Simulation summary

We ran optB88-vdW on the HF/C54-TiSi₂(001) adsorption system with a bare substrate (coverage 0.64 per nm², intact) (remark: not checked against measurements; the thin slab distorts; the surface is metastable, as it has a lower form) and found that its adsorbate binding energy E_b (more negative = stronger binding) is -0.71 eV.

We ran optB88-vdW//rev-vdW-DF2 on NH3 adsorbed on Si-terminated IrSi(011) (axes b < a < c) (remark: the same calculation in rev-vdW-DF2 missed its lab check) and found that its adsorption energy ΔE_ads (exothermic negative) is -1.20 eV.